DFT results

| compound | symmetry | case | functional | remark | result |
|---|---|---|---|---|---|
| clean stepped Si(001)-2×1 with rebonded SB steps | - | reaction NH3(g) → NH2* + H* (dissociative adsorption) at two neighbouring rebonded atoms at a step's foot (bare Si and bare Si), slab model with a 4.73 nm² lateral cell | transition-state theory on RPBE//r²SCAN+rVV10 | r2SCAN+rVV10 missed its lab check on barriers; its electronic state is in doubt; other bonds change too; the steps were kept buckled, though a level form with spins is lower in some methods | log10 k (s⁻¹) for barrier crossing from the adsorbed state, 400 °C 8.0; log10 k (s⁻¹) for barrier crossing from the adsorbed state, 600 °C 9.0; log10 k (s⁻¹) for barrier crossing from the adsorbed state, 800 °C 9.6; log10 k (s⁻¹) for barrier crossing from the adsorbed state, 1000 °C 10.1 |
| AlN (aluminum nitride) | - | H in an interstitial position next to Sc at the Al position, charge -1, Cs symmetry, local vibrational mode: the 2nd highest of 3 | HSE06 at r²SCAN's lattice | - | harmonic vibrational wavenumber 1532 cm⁻¹ |
| the aqueous cleavage of the Si-O bond of Si(OSiH3)2F-OSiH3 (a cluster model of SiO2) by water (helped by H3PO4) | - | 3 further explicit waters, etchant at 1 mol/L, associative path | ωB97M-V/SMD//B3LYP-D4 | this method missed its lab check | gas-phase ΔE_el part of the activation Gibbs energy at 25 °C -28.6 kJ/mol; continuum solvation contribution to ΔG‡ at 25 °C 20.5 kJ/mol; ZPE part of the Gibbs barrier (25 °C) 9.7 kJ/mol; thermal enthalpy part of the Gibbs energy barrier at 25 °C -5.5 kJ/mol; ΔG‡ − ΔH‡ at 25 °C (entropic term, −TΔS‡) 71.0 kJ/mol |
| InMe3 adsorbed on α-cristobalite SiO2(101) with 4.9 Si-CH3 per nm² | - | coverage 0.61 × 10¹⁴ cm⁻², molecular state | r²SCAN+rVV10 | - | surface deformation energy 0.04 eV; energy cost of distorting the adsorbate from its free geometry to its adsorbed geometry 0.02 eV; adsorbate-surface interaction energy E_int at the adsorbed geometry -0.56 eV; nonlocal vdW term of the adsorption energy -0.34 eV |
| the reaction SiH2I2* → SiH2I* + I* on Si-terminated hexagonal MoSi2(10-11) | - | - | harmonic transition-state theory on optB88-vdW//rev-vdW-DF2 | the same calculation in rev-vdW-DF2 missed its lab check on barriers; the surface itself rearranges | decadic logarithm of the forward rate coefficient in s⁻¹ at 200 °C 8.3; decadic logarithm of the forward rate coefficient in s⁻¹ at 300 °C 9.0; decadic logarithm of the forward rate coefficient in s⁻¹ at 400 °C 9.5; log₁₀(k_−1/s⁻¹), reverse step, per site with θ = 1 for each reacting adsorbate, T = 300 °C -1.2; log10 of the reactive sticking coefficient at 300 °C -1.8 |
| gas-phase reaction Ti(NEtMe)4 + H2S → Ti(NEtMe)3(SH) + HNEtMe | - | - | ωB97M(2)//PBE0-D3(BJ) | not checked against measurements; a lower saddle may have been missed; the barrier from the reactants' complex may be much higher | ΔH^‡ at 298 K for one step, referenced to isolated reactants 7.4 kJ/mol |
| TiN (titanium nitride) | Fm-3m, No. 225 | [221] tensile deformation with full transverse and shear relaxation | r²SCAN | not checked against measurements; in r2SCAN an instability sets in before the peak | ε_eng at peak tensile stress 30 % |
| V_O near the interface of SiO2 and Si3N4, with SiO2 on top | - | 2-coordinated site (all Si) in amorphous Si3N4, 0.2 Å away from interface 1 | HISS | one site in one model; shallow levels aren't counted; the carrier is trapped on other atoms nearby; the defect moves or rebonds away from this site | stable charge state at the a-Si3N4 VBM 2 e; thermodynamically stable charge state for E_F at the a-Si3N4 CBM -1 e |
| non-crystalline In-Ga oxide of metal composition In:Ga = 1:1 | - | Ga atom (bonded to 5 O; 3.81 Å from the defect) at an O vacancy holding one H (charge +1; as H on metal; the missing O was bonded to 1 In and 2 Ga; nearest metals Ga at 1.8 Å, In at 2.0 Å, Ga at 2.7 Å, Ga at 3.0 Å and In at 3.2 Å) | HSE06 on r²SCAN geometries | such values missed their lab check; a learned potential made the glass | gallium-71 quadrupolar coupling C_Q -16.0 MHz |
| non-crystalline Ga-Zn oxide of metal composition Ga:Zn = 2:1 | - | O atom (bonded to 2 Ga and 1 Zn; 2.73 Å from the defect) at an O vacancy holding two H (charge 0; as two H on metals; the missing O was bonded to 3 Ga; nearest metals Ga at 1.9 Å, Ga at 2.0 Å, Ga at 2.4 Å, Ga at 3.3 Å and Ga at 3.4 Å) | LAK on r²SCAN geometries | such values missed their lab check; a learned potential made the glass; the sign means little, as η is near 1 | nuclear quadrupole coupling constant C_Q of ¹⁷O -3.15 MHz |
| Hf_ad on free-standing ML InSe | - | - | HSE | - | q at E_F = E_VBM + E_g/2 0.00 e; upper limit of the stable charge-state range 2 e; lower end of the range of stable charges 0.00 e |
| 2H-tungsten disulfide | P63/mmc, No. 194 | Au at the W position | HSE | - | max. stable charge state q 0.00 e |